Calculated properties

With HSE, we obtain for interstitial H neighboring a Li-on-Al substitution (H_i–Li_Al) in wurtzite AlN (charge 0, spin 1/2, about Cs symmetry, nucleus: Al with 4 N at 1.88 to 1.90 Å, 4.63 Å from the atom with the most spin, mean of 2 alike) (remark: the isotropic part lacks core polarization) an a_iso(²⁷Al) of -0.10 MHz and a ²⁷Al anisotropic hyperfine constant b (A∥ = a + 2b) of 1.21 MHz.

With PBEsol on HSE06 geometries, we obtain for Mg on Al's site next to interstitial H in theta-Al2O3 (C2/m) (charge -1, spin 1/2, on the Al site with 6 O at a mean 1.93 Å, about C1 symmetry, nucleus: Al with 4 O at 1.77 to 1.79 Å and 1 H at 1.99 Å, 1.99 Å from the atom with the most spin) (remark: this charge is never the stable one; the isotropic part lacks core polarization) an a_iso(²⁷Al) of 34.6 MHz and a ²⁷Al anisotropic hyperfine constant b (A∥ = a + 2b) of 8.47 MHz.